Computed values

When Mg2ZnO3 in P3m1 (at 6 GPa) is calculated with hybrid DFT (HSE06), the calculated min. direct gap is 3.757 eV.
When Li2Be2PBi in P4mm is calculated with hybrid DFT (HSE06), the calculated min. direct gap is 1.138 eV.
When tetragonal Ag1 Be2 Ga1 Se4 in I-42m is calculated with M06-2X, the calculated min. direct gap is 5.396 eV.
We ran hybrid DFT (HSE06) on Sr4Ta2O9 in P63/m and found that its calculated min. direct gap is 6.049 eV.